optB86b-vdW predicts that Sr2PdAl intermetallic (#160) has a density of 3.85 g/cm³, an energy above competing phases of 36 meV/atom and a states at Fermi level of 0.84 per eV per atom.
r2SCAN+U gives NaLi23Mn4Cl32 (C2/m) a density of 2.31 g/cm³ and an energy above competing phases of 5 meV/atom.
r2SCAN+rVV10 gives BaAgInSn2 (I-4m2) a density of 6.96 g/cm³, an energy above competing phases of 38 meV/atom, a cohesive energy of 3.45 eV/atom and a states at Fermi level of 0.19 per eV per atom.
DFT-r2SCAN gives FeCo5Ga4 (P4/mmm) a density of 8.99 g/cm³, an energy above competing phases of 14 meV/atom, a cohesive energy of 4.15 eV/atom and a states at Fermi level of 0.26 per eV per atom.
DFT-r2SCAN gives PbTi2O5 (lead titanium oxide) (#59) a density of 5.78 g/cm³, an energy above competing phases of 39 meV/atom and a cohesive energy of 6.10 eV/atom.
r2SCAN+rVV10 predicts that Rb2SnAs2 (rubidium tin arsenide) (#72) has a density of 4.06 g/cm³, an energy above competing phases of -7 meV/atom and a cohesive energy of 2.80 eV/atom.
DFT-r2SCAN gives Li4PdSn intermetallic (#63) a density of 4.41 g/cm³, an energy above competing phases of 3 meV/atom, a cohesive energy of 2.72 eV/atom and a states at Fermi level of 0.25 per eV per atom.
DFT-r2SCAN gives KNa2CuO2 (potassium sodium copper oxide) (#139) a density of 3.09 g/cm³ and a cohesive energy of 3.33 eV/atom.
DFT-r2SCAN gives FeIr4 intermetallic (#87) a density of 19.77 g/cm³, an energy above competing phases of 16 meV/atom, a cohesive energy of 6.68 eV/atom and a states at Fermi level of 0.64 per eV per atom.
DFT-r2SCAN gives TaCoB (tantalum cobalt boride) (#59) a density of 12.80 g/cm³, an energy above competing phases of 9 meV/atom, a cohesive energy of 6.90 eV/atom and a states at Fermi level of 0.28 per eV per atom.
r2SCAN+rVV10 gives Y2Bi2O (C2/m) a density of 7.95 g/cm³, an energy above competing phases of 94 meV/atom, a cohesive energy of 5.17 eV/atom and a states at Fermi level of 0.20 per eV per atom.
DFT-r2SCAN predicts that FeCoNi2 (P4/mmm) has a density of 8.87 g/cm³, an energy above competing phases of 23 meV/atom, a cohesive energy of 4.78 eV/atom and a states at Fermi level of 0.59 per eV per atom.
DFT-r2SCAN gives MgSn2O3 (magnesium tin oxide) (#62) a density of 5.47 g/cm³, an energy above competing phases of 101 meV/atom and a cohesive energy of 4.62 eV/atom.
DFT-r2SCAN predicts that Ti8Hg4CN3 (#164) has a density of 8.99 g/cm³, an energy above competing phases of 1 meV/atom, a cohesive energy of 4.85 eV/atom and a states at Fermi level of 0.47 per eV per atom.
DFT-r2SCAN gives Ti2NiAl3 (P4/mmm) a density of 4.47 g/cm³, an energy above competing phases of 9 meV/atom, a cohesive energy of 4.67 eV/atom and a states at Fermi level of 0.47 per eV per atom.
As measured, BaMnO3 (β, hexagonal, P63/mmc) has a density of 6.11 g/cm³ (X-ray density). r2SCAN+U gives BaMnO3 (Pm-3m) a density of 6.69 g/cm³ and an energy above competing phases of 146 meV/atom.
DFT-r2SCAN predicts that Hf3P (hafnium phosphide) (#82) has a density of 12.40 g/cm³, an energy above competing phases of 13 meV/atom, a cohesive energy of 6.47 eV/atom and a states at Fermi level of 0.47 per eV per atom.
DFT-PBEsol gives Y6Co2In intermetallic (#71) a density of 5.81 g/cm³, an energy above competing phases of 5 meV/atom and a states at Fermi level of 0.74 per eV per atom.
Measurements on TiC (Fm-3m) find a density of 4.9 g/cm³ (cubic). DFT (LDA) gives B1 TiC a density of 5.14 g/cm³, an energy above competing phases of -48 meV/atom and a states at Fermi level of 0.14 per eV per atom.
DFT-r2SCAN predicts that Au2Ga intermetallic (#36) has a density of 14.93 g/cm³, an energy above competing phases of 20 meV/atom, a cohesive energy of 3.36 eV/atom and a states at Fermi level of 0.16 per eV per atom.
rev-vdW-DF2 predicts that DyBiBr6 (dysprosium bismuth bromide) (#5) has a density of 5.05 g/cm³ and an energy above competing phases of 4 meV/atom.
r2SCAN+rVV10 gives Mg3CdS4 (magnesium cadmium sulfide) (#215) a density of 2.83 g/cm³, an energy above competing phases of 43 meV/atom and a cohesive energy of 3.81 eV/atom.
DFT-r2SCAN gives Sr2CaP2 (Pnma) a density of 3.18 g/cm³, an energy above competing phases of 63 meV/atom and a cohesive energy of 3.74 eV/atom.
DFT-r2SCAN gives BaSrZrSnO6 (#216) a density of 6.24 g/cm³, an energy above competing phases of 20 meV/atom and a cohesive energy of 6.02 eV/atom.
r2SCAN+D4 gives Pt3ZrC32S16F48 (P-1) a density of 2.85 g/cm³ and an energy above competing phases of 244 meV/atom.
DFT-r2SCAN predicts that LaGaSe2 (lanthanum gallium selenide) (#6) has a density of 6.09 g/cm³, an energy above competing phases of 41 meV/atom and a cohesive energy of 4.56 eV/atom.
r2SCAN+rVV10 gives BaSiSe3 (#12) a density of 4.72 g/cm³, an energy above competing phases of 22 meV/atom and a cohesive energy of 4.36 eV/atom.
DFT-r2SCAN predicts that Mn4FeGa intermetallic (#12) has a density of 7.17 g/cm³, an energy above competing phases of 4 meV/atom, a cohesive energy of 3.51 eV/atom and a states at Fermi level of 0.40 per eV per atom.
r2SCAN+D4 gives LiAgCl4 (lithium silver chloride) (#15) a density of 3.16 g/cm³ and an energy above competing phases of 17 meV/atom.
DFT-r2SCAN gives Cu2MgSnTe4 (I-42m) a density of 5.40 g/cm³, an energy above competing phases of 23 meV/atom and a cohesive energy of 3.11 eV/atom.
r2SCAN+U gives Mg2V4O9 (Cc) a density of 4.39 g/cm³ and an energy above competing phases of 34 meV/atom.
r2SCAN+U gives NaAlW2O8 (sodium aluminum tungsten oxide) (#15) a density of 5.40 g/cm³ and an energy above competing phases of 29 meV/atom.